DFT results

cobalt monoaluminide in Pm-3m, no. 221, O atoms dispersed at random in the lattice interstices, concentration of 11.8 per 100 lattice sites, magnetic moments initialized parallel, no lattice vibrations, isotropic average / PBEsol + Kubo-Greenwood (remark: not checked against measurements; the interstitials may not be on their most stable site; another site could change it twofold or more; not fully relaxed) / spin-up residual resistivity (spin parallel to the initial moments) 400 uOhm cm / spin-down residual resistivity (spin antiparallel to the initial moments) 490 uOhm cm
RuAl in Pm-3m, randomly placed Ru atoms on Al sites, 2.8 per 100 lattice sites, or 6% of the Al sites, begun with parallel moments, atoms at rest, averaged over directions / LDA + Kubo-Greenwood on PBEsol geometries / spin-up residual resistivity (spin parallel to the initial moments) 45 uOhm cm / spin-down residual resistivity (spin antiparallel to the initial moments) 40 uOhm cm
cobalt monosilicide in P213, no. 198, N atoms dispersed at random in the lattice interstices, concentration of 12.0 per 100 lattice sites, magnetic moments initialized parallel, no lattice vibrations, isotropic average / LDA + Kubo-Greenwood on PBEsol geometries (remark: not checked against measurements; unreliable and perhaps mostly an artifact, as the method gives even the perfect crystal a sizable resistivity; the host has few or slow carriers, so it may be off severalfold; not fully relaxed) / spin-up residual resistivity (spin parallel to the initial moments) 680 uOhm cm / spin-down residual resistivity (spin antiparallel to the initial moments) 670 uOhm cm